DFT results

We ran rev-vdW-DF2 on a two-dimensional crystal of tetragonal PbSnO₂ (P4mm) (1 layer) and found that its cleavage energy is 0.44 J/m^2.
We ran PET-OMat-S+D3(BJ) (machine-learned potential) on a two-dimensional crystal of monoclinic AgAlCl₄ (C2/m) (3 layers) and found that its cleavage energy is 0.23 J/m^2.
We ran PET-MAD-S 1.6+D3(BJ) (machine-learned potential) on a two-dimensional crystal of monoclinic In₃Se₂S (Cm) (2 layers) and found that its cleavage energy is 0.31 J/m^2.
We ran PBE+D3(BJ) on a sheet of Ga4SeS3 (Cm) (3 layers) and found that its cleavage energy is 0.30 J/m^2.
When a two-dimensional crystal of orthorhombic MoSeTe (Pmn2₁) (4 layers) is calculated with PET-MAD-S 1.6+D3(BJ) (machine-learned potential), the cleavage energy is 0.36 J/m^2.
We ran PBE+D3(BJ) on a two-dimensional crystal of orthorhombic WMoS₃Te (Pmn2₁) (1 layer) and found that its cleavage energy is 0.58 J/m^2.
When a two-dimensional crystal of monoclinic MgCdCl₂Br₂ (Cm) (2 layers) is calculated with PET-OMAD-S+D3(BJ) (machine-learned potential), the cleavage energy is 0.30 J/m^2.
We ran DFT (LDA) on a two-dimensional crystal of trigonal InGaSe₂ (P3̄m1) (2 layers) and found that its cleavage energy is 0.15 J/m^2.
We ran PBE+D3(BJ) on a two-dimensional crystal of monoclinic WMoS₂Te₂ (Cm) (3 layers) and found that its cleavage energy is 0.84 J/m^2.
We ran PBE+D3(BJ) on a two-dimensional crystal of rhombohedral ScSbSeTe₂ (R3m) (3 layers) and found that its cleavage energy is 0.81 J/m^2.
We ran CHGNet 0.3.0+D3(BJ) (machine-learned potential) on a sheet of SnO (Pmn21) (2 layers) and found that its cleavage energy is 0.35 J/m^2.
We ran PBE+D3(BJ) on a sheet of Ga2TeSe (P3m1) (1 layer) and found that its cleavage energy is 0.31 J/m^2.